Computed values

DFT (LDA) gives the Ti2GaN (11-20) surface (R3m) (5.9 Å thick film) a DOS within ~0.2 eV of E_F of 0.731 states/eV per atom.
HISS predicts that the Mo3MnAl2C2 (11-20) surface (P3m1) (4.4 Å thick film) has a DOS within ~0.2 eV of E_F of 0.239 states/eV per atom, a spin polarisation near the Fermi level of 16.13 % and a largest single-site spin moment (m_max) of 3.541 Bohr magnetons.
DFT-r2SCAN gives the MoRu2Ni (100) surface (Imm2) (6.8 Å thick film) a DOS within ~0.2 eV of E_F of 1.337 states/eV per atom.
r²SCAN+rVV10 gives the (100) surface of Ta4Mo3 (C2/m) (5.1 Å film) a DOS within ~0.2 eV of E_F of 0.966 states/eV per atom.
DFT-PBEsol predicts that the ScHfAg (100) surface (Pnma) (9.5 Å thick film) has a DOS within ~0.2 eV of E_F of 1.152 states/eV per atom.
BEEF-vdW gives CuBi (Pmma) a DOS within ~0.2 eV of E_F of 0.326 states/eV per atom.
DFT-PBEsol predicts that the Ca4Pt3Ag (10-10) surface (R-3m) (4.3 Å thick film) has a DOS within ~0.2 eV of E_F of 0.435 states/eV per atom.
DFT-r2SCAN gives the (11-20) surface of CoCuSn4 (R-3m) (6.6 Å film) a DOS within ~0.2 eV of E_F of 0.719 states/eV per atom.